{"compound": "decomposition of surface-bound CHNC(CH3)NC to surface-bound CNC(CH3)NC and hydrogen adatom on Ru(10-15)", "method": "optB88-vdW//rev-vdW-DF2", "remark": "not checked against measurements", "energy of reaction with all species adsorbed separately [eV]": -0.44}